Simulation summary

Q: What does HSE06+D3 give for an isolated sheet of orthorhombic ZrSnS3Se (space group Pmn21) (N = 3 layers)?
A: The cleavage energy Ecl is 0.23 J/m2.

Task: estimate the PET-OMat-S (machine-learned potential) result for the rhombohedral Co4Pt2Cu (11-20) surface (space group R-3m) (5.2 Å thick).
Answer: surface energy per unit area 2.12 J/m2

Task: estimate the HSE06 result for the monoclinic GaTaO4 (100) surface (space group C2/m) (18.0 Å thick).
Answer: theoretical minimum direct energy gap 3.492 eV

Q: What does BEEF-vdW give for Se-site S (site 1 of 4) in triclinic YPSe4 (space group P-1) (1/16 substitution)?
A: The theoretical width of the largest electronic gap close to EF is 1.284 eV and the theoretical energy of the lowest unoccupied state relative to the highest occupied state is 1.284 eV.

Task: estimate the r²SCAN+SOC result for a neutral Mo-on-Ti antisite in TiTa3Mo4 (space group P4/mmm) (32-atom cell).
Answer: density of states within about 0.4 eV of the Fermi energy 0.884 states/eV per atom

Q: What does MS-B86bl give for Nb substituting for Mo in a sheet of MoTe2 (1 in 12)?
A: The E_vac − EF is 4.96 eV.

Task: estimate the r2SCAN result for a neutral Sc-on-Ir antisite in ScIrNiIn (space group F-43m) (32-atom cell, from the pure elements).
Answer: defect formation enthalpy ΔHf 2.11 eV

Task: estimate the r²SCAN+D3(BJ) result for trigonal Ga16BiSe15 (space group P3m1).
Answer: a 7.544 angstrom and lattice parameter c 16.23 angstrom